First-principles data

With MACE-MPA-0 (machine-learned potential), we obtain for tetragonal LaPdMnGe₂ (lanthanum palladium manganese germanide) [I4̄m2] (at 10 GPa) an atomic volume of 17.9 Å^3/atom.
With r2SCAN+D3(BJ)-ATM, we obtain for La2AsSe [R-3m] an atomic volume of 28.8 Å^3/atom.
Calculations on CsFeF6 [R-3m] (on the lattice of FrFeF6) with r2SCAN+rVV10 yield a calculated bandgap of 2.30 eV.
Calculations on tetragonal PbTiO3 [P4mm] (-2% uniaxial strain along [100]) with DD-r2SCANH yield a calculated direct gap E_g,dir of 4.250 eV.